dissociation of adsorbed BH3 into adsorbed BH2 and H on Ru(10-11) by harmonic transition-state theory on RPBE//rev-vdW-DF2 -> log10 of the forward rate coefficient in s⁻¹ at 200 °C 12.2, log10 of the forward rate coefficient in s⁻¹ at 300 °C 12.5, log10 of the forward rate coefficient in s⁻¹ at 400 °C 12.7, common logarithm of the rate constant of the back reaction in s⁻¹ per site, at 300 °C and unit coverages 8.6, log10 of the probability of reaction per surface impingement from the gas at 300 °C 0.0
CHCC(ads) → CH(ads) + C2(ads) on mixed-terminated (Al/Co) CoAl(110) by harmonic transition-state theory on r2SCAN+rVV10//rev-vdW-DF2 (remark: the same calculation in rev-vdW-DF2 missed its lab check on barriers; the energy of spin polarization is rev-vdW-DF2's; the barrier may be too low, as DFT didn't follow the whole path; the slab's lower magnetic state isn't used) -> log10 of the forward rate coefficient in s⁻¹ at 200 °C 4.9, log10 of the forward rate coefficient in s⁻¹ at 300 °C 6.3, log10 of the forward rate coefficient in s⁻¹ at 400 °C 7.2
surface reaction TiBr4* + H* → TiBr3* + HBr* on the Si-terminated (111) surface of C54 TiSi2 by harmonic transition-state theory on RPBE//rev-vdW-DF2 -> log10 k_fwd (s⁻¹ per site, unit coverages) at 200 °C 3.2, log10 k_fwd (s⁻¹ per site, unit coverages) at 300 °C 5.0, log10 k_fwd (s⁻¹ per site, unit coverages) at 400 °C 6.3, common logarithm of the rate constant of the back reaction in s⁻¹ per site, at 300 °C and unit coverages 9.7
dissociation of adsorbed CH3CHCH2 into adsorbed CH3CHCH and H on Mo(321) by harmonic transition-state theory on RPBE//rev-vdW-DF2 -> log10 of the forward rate coefficient in s⁻¹ at 200 °C 6.4, log10 of the forward rate coefficient in s⁻¹ at 300 °C 7.6, log10 of the forward rate coefficient in s⁻¹ at 400 °C 8.4, common logarithm of the rate constant of the back reaction in s⁻¹ per site, at 300 °C and unit coverages 5.5, log10 of the probability of reaction per surface impingement from the gas at 300 °C -2.4
the reaction CH2CHCHC* → CHCHCHC* + H* on Ru/Si-terminated CsCl-type RuSi(110) by harmonic transition-state theory on r2SCAN+rVV10//rev-vdW-DF2 (remark: the same calculation in rev-vdW-DF2 missed its lab check on barriers) -> log10 of the forward rate coefficient in s⁻¹ at 200 °C 5.2, log10 of the forward rate coefficient in s⁻¹ at 300 °C 6.7, log10 of the forward rate coefficient in s⁻¹ at 400 °C 7.7, common logarithm of the rate constant of the back reaction in s⁻¹ per site, at 300 °C and unit coverages 8.5
reaction SiN(CH3)2* + H* → HN(CH3)2* + Si* on Si-terminated hexagonal MoSi2(10-11) by harmonic transition-state theory on rev-vdW-DF2 (remark: this method missed its lab check on barriers; the saddle is only one stage's, and another may be higher; DFT didn't follow the whole path) -> log10 k_fwd (s⁻¹ per site, unit coverages) at 200 °C -1.9, log10 k_fwd (s⁻¹ per site, unit coverages) at 300 °C 0.8, log10 k_fwd (s⁻¹ per site, unit coverages) at 400 °C 2.6, common logarithm of the rate constant of the back reaction in s⁻¹ per site, at 300 °C and unit coverages 5.0
CH3CH(ads) → CH3(ads) + CH(ads) on mixed-terminated (Al/Sc) Al3Sc(111) by harmonic transition-state theory on RPBE//rev-vdW-DF2 -> log10 of the forward rate coefficient in s⁻¹ at 200 °C -4.8, log10 of the forward rate coefficient in s⁻¹ at 300 °C -1.4, log10 of the forward rate coefficient in s⁻¹ at 400 °C 0.9, common logarithm of the rate constant of the back reaction in s⁻¹ per site, at 300 °C and unit coverages 3.0
dissociation of adsorbed CH2CHCCH2 into adsorbed CH2CCHCH and H on Rh(111) by harmonic transition-state theory on rev-vdW-DF2 (remark: this method missed its lab check on barriers) -> log10 of the forward rate coefficient in s⁻¹ at 200 °C 9.4, log10 of the forward rate coefficient in s⁻¹ at 300 °C 10.1, log10 of the forward rate coefficient in s⁻¹ at 400 °C 10.5, common logarithm of the rate constant of the back reaction in s⁻¹ per site, at 300 °C and unit coverages 8.2
elementary step SiH3SiH2SiH2* → SiH3SiH2* + SiH2* on Si-terminated PtSi(011) (b < a < c setting) by harmonic transition-state theory on optB88-vdW//rev-vdW-DF2 (remark: the same calculation in rev-vdW-DF2 missed its lab check on barriers) -> log10 of the forward rate coefficient in s⁻¹ at 200 °C 5.1, log10 of the forward rate coefficient in s⁻¹ at 300 °C 6.4, log10 of the forward rate coefficient in s⁻¹ at 400 °C 7.3, common logarithm of the rate constant of the back reaction in s⁻¹ per site, at 300 °C and unit coverages 3.4
Langmuir–Hinshelwood step SiCH₃* + H* → CH₄* + Si* on Ni/Si-terminated NiSi(111) by harmonic transition-state theory on r2SCAN+rVV10//rev-vdW-DF2 (remark: the same calculation in rev-vdW-DF2 missed its lab check on barriers) -> log10 k_fwd (s⁻¹ per site, unit coverages) at 200 °C -12.2, log10 k_fwd (s⁻¹ per site, unit coverages) at 300 °C -7.9, log10 k_fwd (s⁻¹ per site, unit coverages) at 400 °C -4.8, common logarithm of the rate constant of the back reaction in s⁻¹ per site, at 300 °C and unit coverages -2.6
reaction Ir(EtCp)(cod)* → Ir(EtCp)* + cod* on Ir(111) precovered with 5.0 O per nm², 1.61 nm² cell, cod: 1,5-cyclooctadiene by harmonic transition-state theory on optB88-vdW//rev-vdW-DF2 (remark: the same calculation in rev-vdW-DF2 missed its lab check on clean surfaces' barriers; the barrier may be too high, as the path starts above the reactants' lowest state; DFT didn't follow the whole path; may be too fast, as any rise to the separated fragments isn't counted) -> log10 of the forward rate coefficient in s⁻¹ at 200 °C -4.0, log10 of the forward rate coefficient in s⁻¹ at 300 °C -1.0, log10 of the forward rate coefficient in s⁻¹ at 400 °C 1.1
the reaction (Cp)* → cyclo[CCHCHCHCH]* + H* on Si-terminated CoSi2(111) precovered with 16.1 Si per nm², 1.12 nm² cell by harmonic transition-state theory on optB88-vdW//rev-vdW-DF2 (remark: the same calculation in rev-vdW-DF2 missed its lab check on clean surfaces' barriers; the barrier may be too high, as the path starts above the reactants' lowest state) -> log10 of the forward rate coefficient in s⁻¹ at 200 °C -1.1, log10 of the forward rate coefficient in s⁻¹ at 300 °C 1.5, log10 of the forward rate coefficient in s⁻¹ at 400 °C 3.4, common logarithm of the rate constant of the back reaction in s⁻¹ per site, at 300 °C and unit coverages 2.2
the reaction CNH2* → NH2* + C* on Si-terminated HfSi(210) (axes b < c < a) by harmonic transition-state theory on optB88-vdW//rev-vdW-DF2 (remark: the same calculation in rev-vdW-DF2 missed its lab check on barriers) -> log10 of the forward rate coefficient in s⁻¹ at 200 °C 0.1, log10 of the forward rate coefficient in s⁻¹ at 300 °C 2.6, log10 of the forward rate coefficient in s⁻¹ at 400 °C 4.4
reaction of adsorbed TaNBr2 with adsorbed H to form adsorbed TaNBr and HBr on the N-terminated (10-11) surface of ε-TaN by harmonic transition-state theory on rev-vdW-DF2 (remark: this method missed its lab check on barriers; only an estimate, as no saddle converged) -> log10 k_fwd (s⁻¹ per site, unit coverages) at 200 °C -13.5, log10 k_fwd (s⁻¹ per site, unit coverages) at 300 °C -8.6, log10 k_fwd (s⁻¹ per site, unit coverages) at 400 °C -5.2
the reaction Ni(iPr-amd)* → Ni* + iPr-amd* on Al/Ni-terminated NiAl(110), iPr-amd: N,N'-diisopropylacetamidinate by harmonic transition-state theory on RPBE//rev-vdW-DF2 -> log10 of the forward rate coefficient in s⁻¹ at 200 °C -1.8, log10 of the forward rate coefficient in s⁻¹ at 300 °C 0.6, log10 of the forward rate coefficient in s⁻¹ at 400 °C 2.3, common logarithm of the rate constant of the back reaction in s⁻¹ per site, at 300 °C and unit coverages 5.3
reaction Al(Me-amd)(CH3)2* → Al(CH3)2* + Me-amd* on Al-terminated θ-CuAl2(001), Me-amd: N,N'-dimethylacetamidinate by harmonic transition-state theory on RPBE//rev-vdW-DF2 -> log10 of the forward rate coefficient in s⁻¹ at 200 °C 12.5, log10 of the forward rate coefficient in s⁻¹ at 300 °C 12.8, log10 of the forward rate coefficient in s⁻¹ at 400 °C 13.1, common logarithm of the rate constant of the back reaction in s⁻¹ per site, at 300 °C and unit coverages 10.1, log10 of the probability of reaction per surface impingement from the gas at 300 °C -9.2